Calculated properties

At the PBEsol level, Mn8CN (Fm-3m) (remark: doubtful; without LO-TO splitting) shows a highest optical phonon frequency at Γ of 764 cm^-1.
According to HSE06, Ir₂Al₃ (I4/mmm, tetragonal) has a volume of 13.8 A^3/atom.
At the LDA (VWN) level, BaLaNi₂P₂ (P3̄m1, trigonal) (on the lattice of BaLaNi2As2) shows a theoretical bandgap of 0.00 eV.
According to HSE12s, SrLaAu₂P₂ (P3̄m1, trigonal) (-3.6% uniaxial strain along [11-20], other dimensions held) has a theoretical bandgap of 0.00 eV.
At the HSE03 level, La₄CuIn (P4/mmm, tetragonal) (remark: doubtful: it relaxed to a cell whose proportions differ from the given one's by over 8%) shows a density of electronic states g(E) within roughly 0.2 eV on either side of the Fermi level of 1.008 states/eV per atom.
At the PET-MAD-S 1.6 (machine-learned potential) level, TiRh₇ (Fm3̄m, cubic) shows an incompressibility of 232 GPa.
According to PBEsol, Ta5Zn (P-62m) (remark: without LO-TO splitting) has a highest optical phonon frequency at Γ of 184 cm^-1.
According to rVV10, Pt₃S₄O₂ (R3, rhombohedral) has a formation enthalpy of -0.47 eV atom⁻¹.
At the PBEsol level, Al₂PBi (I4̄2d, tetragonal) (-1.5% uniaxial strain along [001]) shows a volume of 25.3 A^3/atom.
According to PBEsol on HSE06 bands with spin–orbit coupling, GaB₂NP₂ (P3m1, trigonal) has a directionally averaged electron mobility at room temperature of 261.1 cm²/(V s), an electron mobility in the ab plane at room temperature of 242.5 cm²/(V s), a 300 K electron mobility along the crystallographic c-axis of 298.3 cm²/(V s), a directionally averaged hole mobility at room temperature of 208.7 cm²/(V s), a μh (⊥ c, 300 K) of 290.4 cm²/(V s) and a c-axis hole mobility at room temperature of 45.36 cm²/(V s).
At the r²SCAN level, Ba₄InGa₅Si₂ (Imm2, orthorhombic) shows a density of electronic states g(E) within roughly 0.4 eV on either side of the Fermi level of 0.484 states/eV per atom and a Γ-point frequency of the computational cell's topmost phonon branch of 290.4 cm^-1.
At the rev-vdW-DF2 level, AgAlSTe (I2₁2₁2₁, orthorhombic) shows a formation enthalpy of -0.62 eV atom⁻¹.